Calculated properties

- Si (Fd-3m), Te on Si's site at the Lomer edge dislocation, Burgers vector 1/2⟨110⟩, line along ⟨110⟩, glide plane (001), core structure: 5/7 ring, one defect per 15.4 Å of line: r²SCAN (remark: this method missed its lab check; the crystal between the cell's cores is strongly sheared) defect–dislocation interaction energy, attraction counted as positive, Fermi energy 0.21 eV above the valence band edge 0.89 eV, defect–dislocation interaction energy, attraction counted as positive, Fermi energy 0.54 eV above the valence band edge 1.28 eV
- cubic Mo (Im-3m, cubic), Cr solute substituting for Mo at the screw dislocation with Burgers vector 1/2⟨111⟩, dislocation with b = 1/2⟨111⟩ lying along ⟨111⟩, defect–image distance 8.1 Å along the line: r2SCAN on PBEsol geometries (remark: this method missed its lab check in other metals) binding energy to the dislocation (positive = attractive) 0.14 eV
- cubic Ir (Fm-3m, cubic), Si solute substituting for Ir at the 60° dislocation with Burgers vector 1/2⟨110⟩, dislocation with b = 1/2⟨110⟩ lying along ⟨110⟩ in the (111) slip plane, defect–image distance 8.1 Å along the line: PBEsol (remark: the same calculation in r2SCAN missed its lab check in other metals) binding energy to the dislocation (positive = attractive) 0.81 eV
- cubic GaAs (F-43m, cubic), Ga substituting for As at an undissociated screw dislocation, Burgers vector 1/2⟨110⟩, line along ⟨110⟩, core structure: glide set, reconstructed with a double period, one defect per 16.0 Å of line: HSE06 on r2SCAN geometries (remark: the same calculation in r2SCAN missed its lab check in Si) defect–dislocation interaction energy, attraction counted as positive, Fermi energy 0.17 eV above the valence band edge 1.86 eV, defect–dislocation interaction energy, attraction counted as positive, Fermi energy 1.16 eV above the valence band edge 1.20 eV
- Ge (Fd-3m), Sb on Ge's site at the Lomer edge dislocation, Burgers vector 1/2⟨110⟩, line along ⟨110⟩, glide plane (001), core structure: 5/7 ring, one defect per 16.1 Å of line: HSE06 on r2SCAN geometries (remark: the same calculation in r2SCAN missed its lab check in Si; an electronic state is unsure; the crystal between the cell's cores is strongly sheared) defect–dislocation interaction energy, attraction counted as positive, Fermi energy 0.05 eV above the valence band edge 0.35 eV, defect–dislocation interaction energy, attraction counted as positive, Fermi energy 0.14 eV above the valence band edge 0.35 eV
- hexagonal Ru (P6_3/mmc, hexagonal), H in an interstitial site at an edge ⟨a⟩ dislocation on the prismatic plane, 1/3⟨11-20⟩(1-100) slip system, line direction ξ = [0001], 1 defect per 8.5 Å of line length: RPBE on PBEsol geometries (remark: the same calculation in r2SCAN missed its lab check in other metals) binding energy to the dislocation (positive = attractive) 0.36 eV
- Rh (Fm-3m), Zr on Rh's site at the 1/2⟨110⟩ edge dislocation, Burgers vector 1/2⟨110⟩, line along ⟨112⟩, glide plane (111), one defect per 9.3 Å of line: r2SCAN on PBEsol geometries (remark: this method missed its lab check in other metals) binding energy to the dislocation (positive = attractive) 0.75 eV
- cubic SiC (F-43m, cubic), C-site N impurity at the Lomer edge dislocation with Si core, Burgers vector 1/2⟨110⟩, line along ⟨110⟩, glide plane (001), core structure: 5/7 ring, one defect per 12.3 Å of line: dielectric-dependent r2SCAN hybrid on r2SCAN geometries (remark: the same calculation in r2SCAN missed its lab check in Si; the crystal between the cell's cores is strongly sheared) defect–dislocation binding energy for q = +1, positive for attraction 0.65 eV
- cubic InP (F-43m, cubic), Li_i at the In-terminated core of the Lomer dislocation, Burgers vector 1/2⟨110⟩, line along ⟨110⟩, glide plane (001), core structure: 5/7 ring, one defect per 16.7 Å of line: r²SCAN (remark: this method missed its lab check in Si; includes the potential of a charged line, which depends on the cell; the crystal between the cell's cores is strongly sheared) defect–dislocation interaction energy, attraction counted as positive, Fermi energy 0.37 eV above the valence band edge 0.47 eV, defect–dislocation interaction energy, attraction counted as positive, Fermi energy 0.61 eV above the valence band edge 0.47 eV
- GaN (P63mc), O on N's site at the threading screw (c-type) dislocation, Burgers vector [0001], line along [0001], lowest core structure found, one defect per 10.4 Å of line: HSE06 on r2SCAN geometries (remark: the same calculation in r2SCAN missed its lab check in Si) defect–dislocation interaction energy, attraction counted as positive, Fermi energy 1.36 eV above the valence band edge 1.22 eV, defect–dislocation interaction energy, attraction counted as positive, Fermi energy 3.07 eV above the valence band edge 2.47 eV
- Al (Fm-3m), Pt on Al's site at the 1/2⟨110⟩ edge dislocation, Burgers vector 1/2⟨110⟩, line along ⟨112⟩, glide plane (111), one defect per 9.8 Å of line: PBEsol (remark: the same calculation in r2SCAN missed its lab check) binding energy to the dislocation (positive = attractive) 0.26 eV
- hexagonal Co (P6_3/mmc, hexagonal), substitutional Mo on the Co site at a prismatic ⟨a⟩ edge dislocation, 1/3⟨11-20⟩(1-100) slip system, line direction ξ = [0001], 1 defect per 8.2 Å of line length: RPBE (remark: the same calculation in r2SCAN missed its lab check in other metals) binding energy to the dislocation (positive = attractive) 0.45 eV
- cubic Fe (Im-3m, cubic), hydrogen interstitial at an edge dislocation with Burgers vector b = 1/2⟨111⟩, dislocation with b = 1/2⟨111⟩ lying along ⟨112⟩ in the (110) slip plane, defect–image distance 7.0 Å along the line: r2SCAN on RPBE geometries (remark: this method missed its lab check; functionals differ widely in iron) binding energy to the dislocation (positive = attractive) 0.24 eV
- Cu (Fm-3m), Ga on Cu's site at the 1/2⟨110⟩ 60° dislocation, Burgers vector 1/2⟨110⟩, line along ⟨110⟩, glide plane (111), one defect per 7.6 Å of line: PBEsol (remark: the same calculation in r2SCAN missed its lab check) binding energy to the dislocation (positive = attractive) 0.12 eV
- cubic GaP (F-43m, cubic), substitutional Mn on the Ga site at the P-core 30° Shockley partial, Burgers vector 1/6⟨112⟩, line along ⟨110⟩, glide plane (111), core structure: glide set, with its core atoms paired along the line, one defect per 15.4 Å of line: HSE06 on r2SCAN geometries (remark: the same calculation in r2SCAN missed its lab check in Si; includes the potential of a charged line, which depends on the cell) defect–dislocation binding energy for q = -1, positive for attraction 0.65 eV
- cubic W (Im-3m, cubic), F interstitial at the 1/2⟨111⟩ 71° mixed dislocation, dislocation with b = 1/2⟨111⟩ lying along ⟨111⟩ in the (110) slip plane, defect–image distance 8.2 Å along the line: RPBE on PBEsol geometries (remark: the same calculation in r2SCAN missed its lab check) binding energy to the dislocation (positive = attractive) 3.68 eV
- Ta (Im-3m), interstitial C at the 1/2⟨111⟩ screw dislocation, Burgers vector 1/2⟨111⟩, line along ⟨111⟩, one defect per 8.5 Å of line: PBEsol (remark: the same calculation in r2SCAN missed its lab check) binding energy to the dislocation (positive = attractive) 0.42 eV